First-principles data

| formula | case | method | remark | ¹⁷O quadrupole coupling constant (C_Q) [MHz] |
|---|---|---|---|---|
| underdense amorphous InGaZnO4 of density 4.75 g/cm³ | O atom (bonded to 3 In and 1 Ga; to 2 In and 1 Ga without the defect; 2.51 Å from the defect) at an O vacancy holding one H (charge -1; as H on metal; the missing O was bonded to 2 In and 1 Ga; nearest metals Ga at 1.9 Å, In at 2.0 Å, In at 2.2 Å, Zn at 3.3 Å and Zn at 3.4 Å) | LAK on r2SCAN geometries | such values missed their lab check; a learned potential made the glass; the structure isn't a minimum in HSE06; metals trap two of the electrons, and in HSE06 such forms are almost never as stable as charge +1 | 2.86 |